Calculated properties

| Formula | Symmetry | System | Theory | Remark | Result |
|---|---|---|---|---|---|
| Ni4PtAl5 | P4/mmm | - | DFT (r2SCAN) | - | lowest ω_opt(Γ) (< 0 if imaginary) 70.95 cm-1 |
| MgHgZnSSe2 | Cc | - | DFT (LDA) | doubtful: it includes the strain energy of another functional's geometry | mixing enthalpy with respect to Imm2 Mg2ZnSSe2 and Imm2 Hg2ZnSSe2 0.435 meV/atom |
| SrCuSn3 | I4mm | in the SrCuGe3 lattice | DFT (r2SCAN) | - | 300 K lattice-scattering resistivity in the basal plane 9.169 micro-ohm cm; c-axis ρe-ph at room temperature 42.80 micro-ohm cm; electron-phonon mass enhancement parameter λ 0.272; electronic mean free path ℓ at room temperature 18.69 nm |
| Cd2Zn3O5 | R3m | - | hybrid DFT (HSE06) | - | heat of formation -1.3 eV/atom |
| Ca2Pd4SiGeAs2 | Amm2 | - | hybrid DFT (HSE06) | - | density of electronic states g(E) within roughly 0.4 eV on either side of the Fermi level 0.339 states/eV per atom; maximum zone-centre vibrational frequency of the computational cell 338.2 cm-1 |
| BaCdH2O2F2 | Pm | - | hybrid DFT (HSE06) | - | calculated min. direct gap 4.959 eV |
| NaAg4Br5 | I4/mmm | +1.6% biaxial strain in the (001) plane | DFT-PBEsol | - | strain energy per atom 2.332 meV/atom; direction-averaged in-plane stress σip (positive for tension) 0.958 GPa |
| TiFePt2 | Fmmm | - | DFT (LDA) | - | total magnetic moment per atom 0.6 μB/atom |
| Ti4AlSiN2 | P-6m2 | - | DFT (r2SCAN) | - | density of electronic states g(E) within roughly 0.2 eV on either side of the Fermi level 0.437 states/eV per atom |
| PdPtAg10 | C2/m | - | MS2 | - | density of electronic states g(E) within roughly 0.4 eV on either side of the Fermi level 0.276 states/eV per atom |
| Sn2Bi2STe4 | P-3m1 | - | r2SCAN+rVV10 | without LO-TO splitting | highest Γ-point phonon frequency 190 cm-1 |
| Ba4GeP | P4/mmm | [110]–[001] shear strain: +3.6% | r2SCAN+SOC | - | density of electronic states g(E) within roughly 0.2 eV on either side of the Fermi level 0.627 states/eV per atom; strain energy per atom 1.188 meV/atom; shear stress component 0.265 GPa |
| Zn2STe | P3m1 | +3% uniaxial strain along [0001] | PBEsol on HSE06 bands with spin–orbit coupling | - | one-third of the trace of the electron mobility tensor at room temperature 317.0 cm²/(V s); longitudinal electron mobility (parallel to stress, 300 K) 425.7 cm²/(V s); average electron mobility perpendicular to the stress at room temperature 262.7 cm²/(V s); directionally averaged hole mobility at room temperature 99.44 cm²/(V s); hole mobility parallel to the applied stress at room temperature 18.74 cm²/(V s); average μh normal to the stress axis at room temperature 139.8 cm²/(V s) |
| MgAl2O4 | Cmcm | - | TM | - | calculated electronic band gap 5.3 eV |
| GeSi2 | I41/amd | at 1.5 GPa | hybrid DFT (HSE06) | - | calculated min. direct gap 1.060 eV |
| Sc3In3Sn2GeAl3 | P-1 | - | rev-vdW-DF2 | doubtful: it includes the strain energy of another functional's geometry | mixing enthalpy with respect to Pmmm ScInSnAl and Pmmm ScInGeAl 5.200 meV/atom |